the gas-phase ion-pair formation e⁻ + MoCl(NMe2) → MoCl⁻ + NMe2⁺ (rearranged) + e⁻ by r2SCAN-D4//ωB97X-D3(BJ) (remark: not checked against measurements; a ground state's spin is unsure) → minimum energy thermochemically required for the reaction at 0 K 7.72 eV